amorphous In-Ga oxide (In:Ga = 3:1), O atom (bonded to 2 In and 1 Ga; 3.32 Å from the defect) at an O vacancy holding one H (charge -1; as H on metal; the missing O was bonded to 3 In and 1 Ga; nearest metals Ga at 1.3 Å, In at 1.7 Å, In at 2.6 Å, In at 2.6 Å and In at 3.7 Å) by r²SCAN (remark: not checked against measurements; a learned potential made the glass; metals trap two of the electrons, and in HSE06 such forms are almost never as stable as charge +1; without the cell's charged background, about 0.2 eV higher per unit of positive charge; with the core hole its sign may differ) → initial-state O 1s binding-energy shift (relative to its element's mean in the defect-free film) -0.28 eV, initial-state O 1s binding-energy shift (relative to the same atom without the defect) 0.04 eV
amorphous In-Zn-O with In:Zn = 1:1, O atom (bonded to 3 In and 1 Zn; 2.59 Å from the defect) at interstitial H (charge -1; as H on metal; nearest metals Zn at 1.6 Å, In at 1.9 Å, Zn at 2.4 Å, Zn at 2.7 Å and In at 2.8 Å) by r²SCAN (remark: not checked against measurements; a learned potential made the glass; usually not the lowest form at this charge; without the cell's charged background, about 0.2 eV higher per unit of positive charge; with the core hole its sign may differ) → initial-state O 1s binding-energy shift (relative to its element's mean in the defect-free film) -0.25 eV, initial-state O 1s binding-energy shift (relative to the same atom without the defect) -0.36 eV
amorphous InGaZnO4 quenched at 270 K/ps, O atom (bonded to 2 In and 2 Ga; 3.95 Å from the defect) at interstitial H (charge -1; as H on metal; nearest metals Ga at 1.5 Å, Zn at 2.5 Å, In at 2.6 Å, Zn at 2.9 Å and In at 3.3 Å) by r²SCAN (remark: not checked against measurements; a learned potential made the glass; usually not the lowest form at this charge; without the cell's charged background, about 0.2 eV higher per unit of positive charge; with the core hole its sign may differ) → initial-state O 1s binding-energy shift (relative to its element's mean in the defect-free film) 0.20 eV, initial-state O 1s binding-energy shift (relative to the same atom without the defect) 0.10 eV
amorphous multicomponent oxide with In, Ga and Zn cations in a mole ratio of 2:1:1, O atom (bonded to 3 In and 1 Ga; 2.68 Å from the defect) at an O vacancy holding one H (charge +1; as H on metal; the missing O was bonded to 1 In and 2 Ga; nearest metals Ga at 1.8 Å, In at 2.0 Å, Ga at 2.7 Å, Zn at 3.2 Å and In at 3.3 Å) by r²SCAN (remark: not checked against measurements; a learned potential made the glass; without the cell's charged background, about 0.2 eV higher per unit of positive charge; with the core hole its sign may differ) → initial-state O 1s binding-energy shift (relative to its element's mean in the defect-free film) 0.21 eV, initial-state O 1s binding-energy shift (relative to the same atom without the defect) 0.03 eV
amorphous multicomponent oxide with In, Ga and Zn cations in a mole ratio of 2:1:2, O atom (bonded to 3 In and 1 Zn; 3.88 Å from the defect) at an O vacancy (charge +2; the missing O was bonded to 1 Ga and 3 Zn; nearest metals Ga at 1.8 Å, Zn at 2.0 Å, Zn at 2.2 Å, Zn at 2.7 Å and In at 3.6 Å) by r²SCAN (remark: not checked against measurements; a learned potential made the glass; without the cell's charged background, about 0.2 eV higher per unit of positive charge; with the core hole its sign may differ) → initial-state O 1s binding-energy shift (relative to its element's mean in the defect-free film) 0.32 eV, initial-state O 1s binding-energy shift (relative to the same atom without the defect) 0.21 eV
amorphous In-Zn oxide (In:Zn = 1:3), O atom (bonded to 2 In and 2 Zn; 2.89 Å from the defect) at an O vacancy (charge 0; the missing O was bonded to 1 In and 3 Zn; nearest metals Zn at 1.7 Å, Zn at 1.8 Å, In at 2.0 Å, Zn at 2.4 Å and In at 3.3 Å) by r²SCAN (remark: not checked against measurements; a learned potential made the glass; with the core hole its sign may differ) → initial-state O 1s binding-energy shift (relative to its element's mean in the defect-free film) 0.44 eV, initial-state O 1s binding-energy shift (relative to the same atom without the defect) 0.07 eV
amorphous In-Ga-Zn oxide (In:Ga:Zn = 1:3:6), O atom (bonded to 3 Zn; 2.89 Å from the defect) at an O vacancy (charge 0; the missing O was bonded to 1 Ga and 3 Zn; nearest metals Zn at 1.5 Å, Ga at 1.5 Å, Zn at 2.0 Å, Zn at 2.3 Å and Zn at 3.4 Å) by r²SCAN (remark: not checked against measurements; a learned potential made the glass; with the core hole its sign may differ) → initial-state O 1s binding-energy shift (relative to its element's mean in the defect-free film) -0.39 eV, initial-state O 1s binding-energy shift (relative to the same atom without the defect) -0.06 eV
amorphous In-Ga oxide (In:Ga = 1:5), O atom (bonded to 2 In and 2 Ga; 3.37 Å from the defect) at an O vacancy holding one H (charge -1; as H on metal; the missing O was bonded to 3 Ga; nearest metals Ga at 1.6 Å, In at 1.8 Å, Ga at 2.1 Å, Ga at 3.1 Å and Ga at 3.4 Å) by r²SCAN (remark: not checked against measurements; a learned potential made the glass; metals trap two of the electrons, and in HSE06 such forms are almost never as stable as charge +1; without the cell's charged background, about 0.2 eV higher per unit of positive charge; with the core hole its sign may differ) → initial-state O 1s binding-energy shift (relative to its element's mean in the defect-free film) -0.24 eV, initial-state O 1s binding-energy shift (relative to the same atom without the defect) -0.32 eV